ZnGeP2 (#5) by r2SCAN-L → direction-averaged hole mass mh (harmonic mean) 0.187 m0; vs experiment: ZnGeP2 (I-42d): hole mass 0.5 m_e (260 to 430 K, transport)